We ran r²SCAN+rVV10 on cluster of 2 Nb atoms on Rh(111) (most stable cluster geometry obtained, surface reaction not included) (remark: this method missed its lab check; the slab's magnetism may be an artefact) and found that its binding energy per atom against isolated adatoms (positive if bound) is -0.20 eV, its energy to detach one atom as an isolated adatom is -0.40 eV, its energy per atom relative to the bulk metal is 0.14 eV and its binding energy per atom against free atoms (positive if bound) is 6.62 eV.
We ran RPBE on a 2-atom Mg cluster on Ru(0001) (lowest form found, unreacted with the surface) (remark: the same calculation in r2SCAN+rVV10 missed its lab check) and found that its binding energy per atom against isolated adatoms (positive if bound) is -0.03 eV, its energy to detach one atom as an isolated adatom is -0.07 eV, its energy per atom relative to the bulk metal is -0.61 eV and its binding energy per atom against free atoms (positive if bound) is 1.94 eV.
When a cluster of 5 Zn atoms on α-cristobalite SiO2(101) terminated by 2.4 OSi(CH3)3 and 2.4 OH groups per square nanometer (most stable cluster geometry obtained, surface reaction not included) is calculated with rev-vdW-DF2 (remark: the same calculation in r2SCAN+rVV10 missed its lab check; an atom lies within the surface; includes the cost of raising sunken adatoms to the surface), the binding energy per atom against isolated adatoms (positive if bound) is 0.09 eV and the energy to detach one atom as an isolated adatom is 0.16 eV.
When Fe 5-atom cluster supported on TiN(111) with a complete F layer occupying the next layer of N sites (most stable cluster geometry obtained, surface reaction not included) is calculated with RPBE (remark: the same calculation in r2SCAN+rVV10 missed its lab check; a larger cell may hold a lower, longer shape; rests on an intact structure that is metastable against reacting with the surface; an idealized termination), the binding energy per atom against isolated adatoms (positive if bound) is 1.79 eV, the energy to detach one atom as an isolated adatom is 2.82 eV, the energy per atom relative to the bulk metal is 2.14 eV, the binding energy per atom against free atoms (positive if bound) is 2.14 eV and the energy to split into adsorbed clusters of 3 and 2 atoms is 3.64 eV.